Relaxed structures from a DFT study of an As vacancy near the interface of HfO2 on In-terminated InAs(001)

They can include metastable forms and reference structures, such as a clean host or a free molecule. Learned potentials proposed many of the starting structures, and made any amorphous part.

A periodic cell (As79H4Hf84In96O190, charge +1), relaxed in HSE06:
453
Lattice="12.2171 12.2171 0 -12.2171 12.2171 0 -0.5656 0.4822 28.2393" pbc="T T T"
O -11.313 12.972 0.054
O 0.904 12.969 0.052
In -6.31 15.511 0.227
In 5.906 15.515 0.228
In -0.165 2.769 0.255
In -0.164 14.984 0.253
In -3.605 6.889 0.414
In -3.606 19.102 0.415
In -2.908 11.893 0.458
In 9.311 11.897 0.46
In -9.339 12.341 0.74
In 2.876 12.339 0.742
In 2.738 6.533 0.772
In 2.743 18.746 0.771
As -1.561 7.957 1.624
As -1.561 20.172 1.624
As 1.216 4.63 1.743
As -4.837 4.91 1.734
As 1.217 16.845 1.74
As -4.836 17.123 1.735
As -4.845 10.786 1.794
As 7.37 10.79 1.792
As -7.687 8.019 1.865
As 4.522 8.023 1.871
As -1.826 13.826 1.856
As 10.39 13.831 1.858
As -7.636 13.902 1.934
As 4.577 13.906 1.931
As 1.326 10.706 2.041
As 1.33 22.924 2.042
In -0.319 6.225 3.214
In -0.316 18.44 3.214
In 2.902 3.228 3.264
In -3.191 9.28 3.26
In 9.026 9.282 3.255
In 2.903 15.45 3.266
In -3.348 15.496 3.268
In 8.867 15.505 3.269
In -6.317 6.343 3.378
In 5.891 6.337 3.373
In -6.234 12.323 3.433
In -0.208 12.346 3.378
In 5.982 12.332 3.43
In 12.01 12.35 3.374
In 2.902 9.273 3.511
In 2.91 21.485 3.504
As 1.364 1.698 4.821
As -1.768 4.722 4.831
As 4.358 4.769 4.85
As 1.278 7.673 4.835
As 1.363 13.916 4.821
As -1.764 16.93 4.826
As 4.348 17.006 4.847
As 1.286 19.886 4.828
As -4.711 7.809 4.87
As 7.494 7.814 4.857
As -1.76 10.829 4.878
As 10.453 10.835 4.871
As -4.745 13.922 4.892
As 7.461 13.937 4.891
As -7.775 10.831 4.966
As 4.433 10.848 4.968
In -0.184 3.206 6.332
In -0.199 9.272 6.339
In -0.176 15.424 6.34
In -0.187 21.497 6.319
In 2.807 6.224 6.399
In -3.24 6.257 6.398
In -6.234 9.297 6.437
In 5.983 9.316 6.422
In -9.368 12.375 6.373
In -3.239 12.366 6.416
In 2.85 12.394 6.386
In 8.976 12.382 6.402
In -6.33 15.436 6.358
In 5.886 15.472 6.352
In -3.26 18.461 6.368
In 2.812 18.459 6.421
As -1.678 1.672 7.891
As 1.288 4.728 7.949
As -1.683 7.758 7.933
As 4.389 7.766 7.869
As 1.357 10.785 7.875
As -7.85 13.899 7.892
As -1.665 13.878 7.894
As 4.334 13.972 7.895
As -4.803 16.96 7.893
As 7.402 16.986 7.905
As -1.697 19.971 7.872
As 4.386 19.993 7.902
As 1.354 23.001 7.868
As -4.711 10.808 7.98
As 7.488 10.839 7.973
As 1.274 16.963 7.957
In -3.22 3.244 9.334
In 5.886 12.432 9.34
In -3.209 15.444 9.341
In 2.818 3.17 9.415
In 5.858 6.246 9.413
In 2.879 9.256 9.41
In -6.34 12.335 9.383
In -0.174 12.287 9.395
In -3.166 21.467 9.437
In 2.878 21.504 9.445
In -0.189 24.5 9.378
In -0.173 6.284 9.523
In -3.189 9.24 9.506
In 2.824 15.469 9.47
In -0.218 18.523 9.502
In 5.882 18.499 9.461
As -4.726 13.868 10.779
As 7.458 13.938 10.812
As 4.363 10.867 10.891
As -10.942 13.846 10.905
As 1.269 13.882 10.917
As -7.869 16.926 10.933
As -1.803 4.787 10.965
As -4.794 7.759 11.036
As -1.525 10.671 11.006
As -7.794 10.789 10.962
As -1.821 17.016 10.966
As 4.298 17.054 11.009
As -4.77 19.94 10.959
As 1.327 20.047 11.045
As -1.582 22.913 10.981
As 1.426 7.793 11.104
In 6.285 9.695 12.189
In -3.234 12.24 12.193
In 8.944 12.265 12.195
In -6.149 15.457 12.29
In 5.999 15.547 12.302
In -0.313 3.152 12.358
In -9.383 12.326 12.38
In 2.845 12.407 12.403
In -0.296 15.425 12.384
In 2.844 6.15 12.596
In -3.288 6.265 12.611
In -6.27 9.315 12.589
In -3.334 18.452 12.635
In 2.784 18.553 12.651
In -0.016 9.27 12.782
In -0.022 21.569 12.759
As -7.719 13.887 13.652
As -2.017 13.933 13.736
As 4.512 13.925 13.675
As 10.218 13.889 13.749
As -4.521 10.801 13.915
As 1.208 4.527 14.01
As 7.759 10.765 13.988
As 1.247 16.801 14.025
As -4.961 16.938 14.132
As 7.349 16.903 14.132
As -1.631 19.838 14.146
As -1.652 7.652 14.198
As -7.925 7.946 14.185
As -10.712 11.042 14.239
As 1.493 11.073 14.222
In 4.968 6.035 14.667
In -6.235 12.358 15.123
In 6.026 12.382 15.082
In -9.169 15.32 15.239
In -0.404 0.411 15.324
In -0.457 12.67 15.343
In 3.079 15.374 15.256
In -0.692 5.535 15.52
In 8.533 14.946 15.508
In -3.727 14.967 15.518
In -0.695 17.741 15.518
In 5.593 18.3 15.49
In -2.848 9.493 15.659
In -2.655 21.45 15.911
O 3.856 4.881 16.028
In -8.982 9.72 15.955
O -1.168 10.813 16.043
O -2.127 4.13 16.118
O -2.155 16.354 16.122
O 3.917 17.114 16.061
O -1.115 22.991 16.057
In 3.076 10.248 16.223
O -7.075 10.821 16.224
O 5.109 10.898 16.215
O -5.53 13.911 16.433
O 6.691 13.912 16.431
O -9.499 13.9 16.625
O 2.692 13.891 16.593
O -0.145 1.973 16.797
H 8.124 9.428 16.828
O -0.155 14.218 16.794
H -3.992 9.314 16.932
O -2.803 13.932 17.189
O 9.42 13.931 17.191
O 1.53 9.326 17.343
O 1.575 21.49 17.324
O -1.315 8.354 17.598
O 5.624 18.553 17.634
O -1.346 20.588 17.554
O -0.43 5.38 17.68
O 5.561 6.43 17.744
O -3.782 6.546 17.664
O -0.436 17.593 17.684
O -3.76 18.799 17.653
Hf -1.505 3.229 17.831
O -8.091 9.067 17.813
O 4.079 9.171 17.782
Hf -0.338 10.12 17.77
Hf -1.517 15.456 17.833
Hf -0.226 22.382 17.769
Hf 3.948 5.336 18.029
Hf 1.445 13.919 18.041
Hf -10.76 13.93 18.051
Hf 3.871 17.521 18.069
Hf -6.544 10.379 18.185
Hf 5.709 10.379 18.196
O -11.435 11.95 18.313
O 0.795 11.96 18.298
Hf -6.377 14.05 18.274
Hf 5.849 14.038 18.274
O -7.496 15.611 18.285
O 4.703 15.583 18.299
Hf -1.982 6.72 18.517
O -4.689 11.409 18.529
O 7.537 11.419 18.529
O -7.306 12.302 18.493
O 4.907 12.295 18.494
O 2.284 16.145 18.544
Hf -1.987 18.935 18.53
O 2.284 3.91 18.556
O -2.115 10.914 18.625
O 10.115 10.896 18.613
O 2.314 6.555 18.674
O 2.299 18.766 18.692
Hf -3.156 12.736 18.814
Hf 9.087 12.724 18.807
Hf -5.137 6.82 18.996
O -5.31 8.898 18.994
O 6.929 8.907 18.997
Hf -5.161 19.036 18.961
O -2.473 4.595 19.139
Hf 2.565 8.683 19.104
O -2.47 16.831 19.148
Hf 2.583 20.908 19.1
O 0.104 3.104 19.203
O 0.106 15.318 19.201
O -4.662 14.267 19.261
O 7.562 14.259 19.26
Hf 0.8 5.172 19.416
Hf 0.777 17.389 19.438
O -2.185 2.134 19.646
O -2.193 14.363 19.643
O 0.452 9.625 19.691
Hf -3.598 9.977 19.739
O -9.618 13.513 19.689
O 2.613 13.54 19.676
O 0.465 21.84 19.693
Hf 8.648 9.979 19.75
O -9.322 10.608 19.765
O 2.887 10.611 19.767
O -3.205 7.791 19.867
O -3.166 20.033 19.879
O -0.46 6.864 19.977
O 4.361 17.353 20.039
O -0.445 19.092 19.972
O -4.976 5.092 20.082
O 4.35 5.136 20.05
O -4.978 17.314 20.077
O -7.888 7.933 20.192
O 4.306 7.967 20.192
O -6.884 10.475 20.243
O 5.341 10.475 20.229
Hf -8.725 15.48 20.21
Hf 3.491 15.451 20.222
Hf -3.76 15.743 20.326
Hf 8.466 15.733 20.322
Hf -10.991 11.511 20.44
Hf 1.207 11.5 20.424
O -7.163 14.131 20.404
O 5.062 14.119 20.414
Hf 4.229 12.144 20.461
Hf -7.983 12.152 20.459
O -0.492 12.538 20.584
O 11.738 12.536 20.597
O -3.223 11.863 20.743
O 9.011 11.863 20.741
O 2.134 4.919 20.984
O 2.144 17.125 20.984
Hf -0.685 2.395 21.115
O 1.826 7.866 21.1
Hf -0.689 14.608 21.111
O 1.836 20.084 21.112
O -2.008 9.544 21.244
Hf -0.073 8.418 21.273
Hf -0.061 20.644 21.282
O -1.995 21.773 21.265
O -0.295 4.545 21.402
Hf 3.461 6.523 21.41
O -0.293 16.769 21.392
Hf 3.46 18.737 21.418
O -5.348 7.321 21.477
Hf -6.61 8.924 21.505
Hf 5.608 8.925 21.506
O -5.348 19.546 21.481
O -4.556 9.779 21.699
O 7.666 9.785 21.707
O -9.567 12.182 21.838
O 2.634 12.188 21.823
O 1.207 2.531 21.854
O -6.422 12.372 21.907
O 5.79 12.357 21.913
O 1.206 14.748 21.851
O -2.501 3.256 21.986
O -3.345 5.87 22.05
Hf -3.354 7.967 22.02
O -5.25 15.526 22.02
O -2.498 15.476 21.985
O 6.964 15.52 22.024
O -3.343 18.09 22.047
Hf -3.35 20.186 22.021
Hf -1.66 11.521 22.095
Hf 10.568 11.526 22.102
O 0.384 10.459 22.176
O 0.399 22.676 22.183
Hf -5.319 5.319 22.334
O -8.495 15.129 22.258
O 3.725 15.123 22.26
Hf -5.321 17.545 22.326
O -7.226 17.841 22.515
O 4.992 17.837 22.515
Hf -6.713 14.2 22.596
Hf 5.507 14.189 22.599
O -1.058 1.187 22.713
O -1.37 7.46 22.658
O -1.061 13.396 22.706
O -1.365 19.676 22.657
Hf -1.663 5.106 22.814
O -7.992 8.066 22.783
O 4.226 8.067 22.78
Hf -1.662 17.325 22.812
Hf 1.408 4.478 22.877
Hf 1.411 16.692 22.878
O -6.645 10.122 23.234
O 5.572 10.117 23.235
Hf -5.083 11.43 23.18
Hf 7.138 11.422 23.183
Hf -9.894 13.691 23.232
Hf 2.318 13.685 23.23
O 2.72 5.902 23.297
O 2.723 18.114 23.303
O -3.196 12.262 23.422
O 9.023 12.26 23.422
O 0.076 5.639 23.834
O 0.079 17.855 23.831
O -3.621 8.075 23.979
Hf -2.386 14.17 23.997
Hf 9.829 14.17 24
O -3.616 20.291 23.983
O -1.144 3.527 24.137
O -1.383 10.639 24.058
O -8.13 13.295 24.1
O -5.523 13.3 24.089
O 4.082 13.285 24.096
O 6.695 13.296 24.091
O -1.137 15.742 24.13
O -1.375 22.861 24.066
O 1.886 3.183 24.322
O -5.354 5.357 24.345
O 1.888 15.396 24.32
O -5.348 17.575 24.339
Hf 4.509 6.168 24.422
Hf 0.714 10.607 24.389
O -11.202 12.656 24.359
O 1.01 12.654 24.355
Hf 4.514 18.383 24.425
Hf 0.721 22.827 24.396
Hf -7.958 9.267 24.565
Hf 4.255 9.266 24.564
O -2.393 5.754 24.686
O 0.37 8.602 24.71
O -9.474 10.597 24.722
O 2.737 10.594 24.715
O -2.389 17.969 24.683
O 0.375 20.82 24.712
Hf -1.636 7.841 24.81
Hf -1.632 20.059 24.811
O -3.837 15.248 24.899
O 8.376 15.249 24.901
O -4.475 10.549 24.973
O 7.744 10.545 24.977
O -6.466 7.831 25.066
O 5.75 7.83 25.066
O 3.177 7.665 25.262
O 3.181 19.881 25.263
O -8.093 16.782 25.413
O 4.126 16.779 25.415
O -1.583 13.171 25.534
O 10.634 13.171 25.537
Hf -0.638 4.824 25.719
Hf -4.745 8.591 25.73
Hf 7.472 8.586 25.73
Hf -2.617 11.212 25.667
Hf 9.603 11.211 25.672
Hf -0.638 17.039 25.717
Hf -3.964 4.884 25.887
Hf -3.965 17.1 25.882
O -2.533 9.142 26.044
Hf -8.31 12.26 26.002
Hf 3.904 12.258 26.001
Hf -5.216 14.048 25.961
Hf 7.001 14.048 25.963
O -2.529 21.358 26.047
Hf 1.338 7.387 26.112
O -7.183 10.44 26.066
O 5.028 10.438 26.066
Hf 1.341 19.601 26.112
O 1.367 5.356 26.19
O -0.691 6.832 26.25
O 1.368 17.57 26.188
O -0.689 19.047 26.248
Hf 2.54 3.69 26.291
O 0.231 11.125 26.336
Hf -11.871 13.237 26.304
Hf 0.345 13.233 26.303
Hf 2.54 15.905 26.29
O 0.237 23.345 26.342
O -9.79 13.676 26.49
O 2.426 13.673 26.486
O 0.263 3.139 26.58
O -4.132 6.764 26.626
O 0.263 15.354 26.577
O -4.13 18.979 26.626
O -3.994 12.718 26.663
O 8.222 12.718 26.665
O -6.932 13.468 26.688
O 5.282 13.468 26.685
O -2.187 4.354 26.969
O -5.315 15.864 26.975
O 6.902 15.863 26.979
O -2.185 16.569 26.966
H 2.882 6.725 27.424
H 2.883 18.939 27.421
O -5.301 8.903 27.671
O 6.914 8.9 27.671
O -2.126 11.177 27.68
O 10.093 11.178 27.683
O 0.994 8.456 27.762
O 0.997 20.67 27.763
O -8.706 11.506 27.868
O 3.509 11.506 27.869
O -8.819 16.285 27.982
O 3.397 16.286 27.981
In -0.393 10.037 28.196
In -7.037 10.118 28.223
In 5.179 10.117 28.223
In -0.389 22.254 28.198

A periodic cell (As79H4Hf84In96O190, net moment 1 μB), relaxed in HSE06:
453
Lattice="12.2171 12.2171 0 -12.2171 12.2171 0 -0.5656 0.4822 28.2393" pbc="T T T"
O 0.913 12.963 0.05
O -11.303 12.967 0.051
In -6.311 15.505 0.225
In 5.905 15.503 0.228
In -0.151 2.758 0.261
In -0.151 14.975 0.259
In -3.611 6.884 0.412
In -3.608 19.098 0.415
In -2.907 11.888 0.455
In 9.31 11.89 0.455
In -9.34 12.329 0.749
In 2.74 6.529 0.769
In 2.874 12.326 0.751
In 2.745 18.737 0.768
As -1.563 7.948 1.622
As -1.56 20.166 1.622
As 1.22 4.625 1.745
As -4.838 4.899 1.733
As 1.224 16.836 1.744
As -4.836 17.114 1.735
As -4.843 10.778 1.793
As 7.371 10.783 1.79
As -7.686 8.006 1.866
As 4.524 8.016 1.87
As -1.82 13.817 1.856
As 10.39 13.823 1.855
As -7.636 13.896 1.935
As 4.578 13.895 1.934
As 1.322 10.691 2.043
As 1.325 22.91 2.043
In -0.319 6.218 3.219
In -0.315 18.431 3.215
In 2.903 3.22 3.272
In -3.189 9.268 3.265
In 9.022 9.27 3.259
In 2.906 15.435 3.277
In -3.345 15.487 3.269
In 8.862 15.491 3.272
In -6.321 6.322 3.385
In 5.893 6.328 3.377
In -6.234 12.314 3.434
In -0.206 12.334 3.385
In 5.98 12.317 3.436
In 12.003 12.335 3.377
In 2.903 9.262 3.517
In 2.904 21.467 3.505
As 1.359 1.684 4.819
As -1.771 4.71 4.829
As 1.282 7.659 4.841
As 1.372 13.897 4.83
As -1.758 16.918 4.826
As 1.284 19.872 4.836
As 4.357 4.763 4.856
As -4.715 7.794 4.869
As 7.494 7.801 4.862
As -1.753 10.812 4.885
As 10.449 10.82 4.877
As -4.742 13.91 4.891
As 7.461 13.92 4.897
As 4.357 16.977 4.866
As -7.776 10.814 4.959
As 4.435 10.832 4.974
In -0.191 3.19 6.335
In -0.171 15.409 6.342
In -0.199 21.475 6.333
In -3.248 6.238 6.4
In 2.815 6.222 6.419
In -6.237 9.283 6.439
In -0.186 9.259 6.356
In 5.975 9.291 6.437
In -9.371 12.355 6.366
In -3.236 12.354 6.417
In 2.857 12.376 6.407
In 8.964 12.357 6.417
In -6.326 15.428 6.36
In 5.88 15.425 6.385
In 2.815 18.441 6.425
In -3.251 18.45 6.374
As 1.278 4.715 7.942
As -1.692 7.744 7.929
As 4.391 7.753 7.899
As 1.38 10.758 7.897
As -7.851 13.879 7.876
As -1.657 13.86 7.894
As 4.358 13.904 7.947
As 10.534 13.87 7.893
As -4.796 16.947 7.89
As 7.399 16.962 7.912
As -1.714 19.964 7.895
As 4.384 19.98 7.907
As 1.352 22.986 7.866
As -4.713 10.796 7.977
As 7.481 10.811 7.984
As 1.285 16.94 7.959
In -3.232 3.212 9.348
In -3.2 15.432 9.338
In -6.339 12.328 9.38
In -0.161 12.271 9.397
In 5.866 12.316 9.438
In -9.403 15.366 9.396
In -6.322 18.459 9.437
In -0.195 24.479 9.382
In -0.184 6.269 9.52
In -3.189 9.232 9.507
In 2.921 9.27 9.475
In 2.83 15.433 9.472
In -0.213 18.506 9.496
In 5.879 18.48 9.466
In -3.215 21.437 9.483
In 2.876 21.496 9.451
As -4.727 13.862 10.772
As 7.449 13.898 10.823
As -10.95 13.836 10.897
As 1.292 13.845 10.93
As -7.876 16.903 10.893
As -1.811 4.768 10.964
As -4.798 7.751 11.033
As -1.525 10.661 11.006
As -7.798 10.791 10.964
As -1.794 16.986 10.961
As 4.3 17.028 11.011
As -4.804 19.947 11.018
As 1.327 20.034 11.045
As -1.581 22.882 10.978
As 1.413 7.767 11.089
As 4.471 10.707 11.051
In -3.231 12.24 12.186
In 8.928 12.208 12.189
In -6.158 15.46 12.275
In 5.993 15.511 12.313
In -0.332 3.123 12.364
In -9.388 12.335 12.384
In 2.886 12.328 12.368
In -0.274 15.399 12.383
In 2.808 6.093 12.568
In -3.294 6.252 12.606
In -6.275 9.31 12.585
In -3.33 18.428 12.597
In 2.785 18.536 12.644
In -0.009 9.248 12.777
In 6.003 9.196 12.75
In -0.036 21.539 12.769
As -7.729 13.905 13.652
As -2.021 13.936 13.735
As 4.508 13.886 13.679
As 10.196 13.858 13.736
As -4.53 10.806 13.905
As 1.182 4.497 14.012
As 7.76 10.76 13.994
As 1.241 16.799 14.028
As 7.343 16.892 14.126
As -4.985 16.957 14.104
As -1.664 7.648 14.193
As -7.928 7.939 14.18
As -10.718 11.036 14.23
As 1.491 11.063 14.214
As -1.672 19.851 14.157
In 4.971 6.183 14.542
In -6.245 12.366 15.111
In 6.052 12.375 15.101
In -9.121 15.396 15.249
In 3.082 15.365 15.242
In -0.398 0.424 15.314
In -0.456 12.666 15.332
In -0.704 5.528 15.508
In 8.536 14.938 15.502
In -3.741 14.994 15.503
In -0.711 17.76 15.507
In 5.592 18.293 15.482
In -2.858 9.502 15.64
In -2.762 21.602 15.785
In -8.985 9.722 15.943
O 3.896 4.993 15.983
O -1.176 10.813 16.038
O -1.133 23.014 16.047
O -2.141 4.13 16.121
O -2.158 16.359 16.113
O 3.918 17.106 16.056
In 3.092 10.219 16.193
O -7.076 10.825 16.217
O 5.116 10.9 16.229
O -5.534 13.915 16.423
O 6.693 13.925 16.441
O 2.687 13.897 16.593
O -9.481 13.952 16.616
O -0.144 1.987 16.787
O -0.162 14.212 16.792
H -3.979 9.303 16.933
H 8.201 9.335 16.964
O -2.815 13.943 17.18
O 9.423 13.93 17.192
O 1.532 9.332 17.337
O 1.575 21.496 17.313
O -1.309 8.355 17.6
O 5.621 18.552 17.628
O -1.322 20.594 17.562
O -0.434 5.382 17.673
O -3.786 6.549 17.66
O -0.44 17.596 17.678
O -3.757 18.777 17.669
Hf -0.252 22.359 17.746
Hf -1.505 3.231 17.828
O 5.569 6.463 17.796
O -8.091 9.068 17.804
O 4.078 9.168 17.78
Hf -0.336 10.121 17.761
Hf -1.524 15.46 17.823
Hf 3.964 5.364 18.002
Hf -10.754 13.94 18.031
Hf 1.439 13.922 18.036
Hf 3.865 17.522 18.061
Hf -6.549 10.384 18.178
Hf 5.706 10.379 18.203
O -11.429 11.961 18.302
O 0.789 11.962 18.301
Hf 5.847 14.044 18.277
Hf -6.38 14.062 18.259
O -7.487 15.636 18.254
O 4.698 15.587 18.303
O 2.291 3.928 18.538
Hf -1.983 6.722 18.511
O -4.69 11.405 18.518
O 7.537 11.419 18.527
O -7.305 12.311 18.481
O 4.91 12.301 18.498
O 2.28 16.149 18.541
Hf -1.976 18.96 18.506
O -2.115 10.918 18.621
O 10.122 10.912 18.616
O 2.315 6.567 18.666
O 2.296 18.771 18.685
Hf -3.159 12.738 18.797
Hf 9.087 12.729 18.807
Hf -5.142 6.822 18.99
O -5.318 8.9 18.995
O 6.915 8.912 19.035
Hf -5.141 19.039 18.989
O -2.475 4.6 19.138
Hf 2.562 8.69 19.098
O -2.469 16.818 19.149
Hf 2.578 20.915 19.086
O 0.11 3.109 19.197
O -4.665 14.265 19.25
O 0.102 15.321 19.197
O 7.561 14.263 19.265
Hf 0.807 5.18 19.4
Hf 0.77 17.393 19.431
O -2.185 2.14 19.644
O -2.192 14.351 19.638
O 0.451 9.626 19.686
Hf -3.6 9.98 19.731
Hf 8.653 9.979 19.738
O -9.616 13.527 19.675
O 2.61 13.546 19.673
O 0.467 21.848 19.68
O -9.318 10.614 19.751
O 2.886 10.618 19.762
O -3.208 7.795 19.863
O -3.16 20.041 19.877
O 4.349 5.147 20.042
O -0.461 6.865 19.97
O 4.356 17.36 20.033
O -0.444 19.09 19.971
O -4.98 5.096 20.079
O -4.978 17.304 20.092
O -7.888 7.938 20.185
O 4.295 7.981 20.197
O -6.885 10.486 20.237
O 5.333 10.485 20.236
Hf -8.72 15.499 20.191
Hf 3.486 15.457 20.218
Hf -3.756 15.736 20.319
Hf 8.466 15.739 20.319
Hf -10.995 11.52 20.405
Hf 1.204 11.501 20.418
Hf -7.986 12.165 20.446
O -7.161 14.146 20.386
O 5.057 14.126 20.417
Hf 4.224 12.152 20.46
O -0.493 12.538 20.585
O 11.734 12.541 20.595
O -3.227 11.865 20.736
O 9.007 11.865 20.743
O 2.132 4.92 20.976
O 2.14 17.131 20.978
Hf -0.687 2.401 21.11
O 1.821 7.864 21.102
Hf -0.691 14.61 21.105
O 1.837 20.093 21.104
O -2.011 9.547 21.24
Hf -0.076 8.418 21.266
Hf -0.061 20.651 21.27
O -1.994 21.779 21.26
O -0.298 4.549 21.402
Hf 3.462 6.525 21.404
O -0.293 16.768 21.392
Hf 3.457 18.745 21.409
O -5.35 7.326 21.475
Hf -6.613 8.93 21.494
Hf 5.612 8.928 21.497
O -5.344 19.544 21.475
O -4.558 9.783 21.695
O 7.669 9.787 21.707
O -9.572 12.191 21.821
O 2.628 12.192 21.821
O 1.204 14.75 21.847
O 1.199 2.535 21.855
O -6.424 12.381 21.896
O 5.79 12.364 21.91
O -2.504 3.26 21.985
O -3.347 5.873 22.046
Hf -3.356 7.97 22.014
O -5.249 15.522 22.027
O -2.498 15.477 21.981
O 6.961 15.526 22.023
Hf -3.347 20.192 22.017
Hf -1.663 11.524 22.087
Hf 10.57 11.53 22.095
O -3.341 18.097 22.051
O 0.382 10.459 22.172
O -8.5 15.129 22.243
O 0.398 22.68 22.175
Hf -5.322 5.324 22.33
O 3.72 15.13 22.261
Hf -5.318 17.542 22.323
O -7.224 17.837 22.509
O 4.989 17.842 22.508
Hf -6.717 14.205 22.589
Hf 5.504 14.194 22.597
O -1.063 1.192 22.709
O -1.372 7.461 22.654
O -1.064 13.399 22.702
O -1.362 19.683 22.654
Hf -1.665 5.108 22.812
O -7.993 8.072 22.776
O 4.235 8.062 22.78
Hf -1.662 17.328 22.81
Hf 1.407 4.48 22.87
Hf 1.41 16.695 22.873
O -6.649 10.13 23.226
O 5.572 10.121 23.229
Hf -5.087 11.434 23.169
Hf 7.139 11.423 23.173
Hf -9.897 13.691 23.219
Hf 2.315 13.688 23.227
O 2.722 5.902 23.291
O 2.721 18.119 23.297
O -3.198 12.263 23.418
O 9.025 12.258 23.428
O 0.075 5.639 23.834
O 0.078 17.856 23.83
O -3.623 8.076 23.975
Hf -2.386 14.171 23.994
Hf 9.828 14.171 24
O -3.614 20.293 23.98
O -1.149 3.529 24.138
O -1.385 10.641 24.054
O -8.134 13.298 24.093
O -5.529 13.299 24.085
O 4.08 13.288 24.092
O 6.694 13.297 24.088
O -1.141 15.744 24.13
O -1.373 22.86 24.062
O 1.885 3.185 24.316
O -5.361 5.36 24.341
O 1.881 15.399 24.316
O -5.352 17.576 24.338
Hf 4.513 6.169 24.414
Hf 0.713 10.606 24.381
O -11.204 12.656 24.351
O 1.007 12.653 24.35
Hf 4.513 18.385 24.418
Hf 0.722 22.827 24.383
Hf -7.958 9.27 24.557
Hf 4.257 9.267 24.558
O -2.396 5.757 24.683
O 0.369 8.602 24.707
O -9.473 10.601 24.713
O 2.737 10.594 24.707
O -2.39 17.971 24.681
O 0.378 20.821 24.71
Hf -1.637 7.84 24.804
Hf -1.63 20.06 24.805
O -3.84 15.247 24.896
O 8.373 15.25 24.898
O -4.477 10.549 24.965
O 7.741 10.544 24.972
O -6.466 7.834 25.058
O 5.751 7.832 25.065
O 3.177 7.666 25.256
O 3.181 19.884 25.259
O -8.095 16.785 25.408
O 4.121 16.782 25.408
O -1.583 13.17 25.53
O 10.636 13.171 25.535
Hf -0.643 4.823 25.719
Hf -4.746 8.592 25.725
Hf 7.474 8.586 25.727
Hf -2.619 11.212 25.66
Hf 9.601 11.211 25.662
Hf -0.642 17.038 25.717
Hf -3.966 4.883 25.885
Hf -3.966 17.099 25.88
O -2.535 9.142 26.039
Hf -8.313 12.262 25.995
Hf 3.902 12.259 25.998
Hf -5.217 14.046 25.956
Hf 7 14.047 25.959
O -2.527 21.36 26.042
Hf 1.338 7.384 26.107
O -7.186 10.439 26.063
O 5.026 10.438 26.064
Hf 1.342 19.6 26.109
O 1.364 5.354 26.191
O -0.693 6.834 26.247
O 1.365 17.568 26.189
O -0.689 19.048 26.245
Hf 2.539 3.69 26.283
O 0.233 11.123 26.332
Hf -11.868 13.232 26.299
Hf 0.347 13.23 26.299
Hf 2.539 15.904 26.285
O 0.243 23.344 26.336
O -9.789 13.678 26.478
O 2.425 13.675 26.473
O 0.258 3.137 26.579
O -4.137 6.764 26.623
O 0.259 15.351 26.577
O -4.132 18.978 26.625
O -3.996 12.717 26.66
O 8.222 12.717 26.66
O -6.933 13.467 26.684
O 5.281 13.467 26.682
O -2.194 4.356 26.965
O -5.318 15.862 26.971
O 6.898 15.862 26.975
O -2.19 16.571 26.962
H 2.885 6.726 27.419
H 2.884 18.932 27.417
O -5.303 8.901 27.667
O 6.914 8.898 27.669
O -2.125 11.175 27.674
O 10.095 11.178 27.675
O 0.996 8.453 27.758
O 0.999 20.666 27.761
O -8.709 11.505 27.863
O 3.504 11.503 27.863
O -8.818 16.279 27.976
O 3.399 16.278 27.976
In -0.394 10.033 28.19
In -7.039 10.116 28.219
In 5.178 10.115 28.22
In -0.389 22.251 28.189
